DFT results

| Compound | Space group | Case | Theory | Remark | Result |
|---|---|---|---|---|---|
| Rb2Pt3S4 | Fmmm, no. 69 | Bi-on-S substitution, on 1 of 16 sublattice sites | DD-RSH-CAM | - | calculated widest band gap in the vicinity of the Fermi level 1.522 eV; net spin magnetisation per cell 1 μ_B; highest spin magnetic moment among all atomic sites 0.182 μ_B |
| Ca3ScNBiSb | C2/c, no. 15 | - | DFT (r2SCAN) | - | mixing energy relative to Ca3ScNSb2 and Ca3ScNBi2 in the Immm structure 1.064 meV per atom |
| Y4Hf4Zn7Cd | I4/mmm, no. 139 | intermediate defect pair | hybrid DFT (HSE06) | doubtful: it includes the strain energy of another functional's geometry | pair binding energy (negative = bound) -0.059 eV |
| Rh2Ni2AsP | P4mm | - | DFT (PBEsol) | - | a-axis length 3.509 angstrom; unit-cell parameter c 5.989 angstrom |
| HgZnSSe | P2221, no. 17 | (110) surface, thickness t = 16.3 Å | hybrid DFT (HSE06) | - | conduction band minimum below the vacuum level 4.40 eV |
| MgMn4O8 | C2, no. 5 | N-on-O substitution (site 4 of 4), on 1 of 16 sublattice sites | DFT (PBEsol) | - | net spin magnetisation per cell 1 μ_B; highest spin magnetic moment among all atomic sites 3.113 μ_B |
| Mg4YCu2 | R-3m, no. 166 | neutral Y antisite on the Mg site (4-fold site), pure-element reservoirs, 28-atom supercell | DFT (PBEsol) | - | defect formation enthalpy ΔHf 0.53 eV |
| CsMgBi | P4/nmm, no. 129 | (100) surface, thickness t = 7.5 Å | HSE12s | - | calculated Eg 0.86 eV |